1. hexagonal lanthanum sesquioxide, germanium-silicon pair (Ge_La–Si_La), charge state 0, C1 symmetry, close to Cs: PBEsol at r2SCAN's lattice interatomic distance d_Si–O from the defect Si, averaged over 4 adjacent O atoms 1.668 Å
2. beta-gallium sesquioxide (C2/m), calcium-silicon pair (Ca_Ga–Si_Ga), charge state 0, on 6-fold and 4-fold coordinated Ga sites, C1 symmetry: r²SCAN interatomic distance d_Si–O from the defect Si, averaged over 4 adjacent O atoms 1.643 Å, net spin magnetic moment 0 μ_B
3. bixbyite diindium trioxide (Ia-3), silicon-zinc pair (Si_In–Zn_In), q = 0, point group C1: RPBE at r2SCAN's lattice (remark: the structure may be metastable in r2SCAN) interatomic distance d_Si–O from the defect Si, averaged over 4 adjacent O atoms 1.705 Å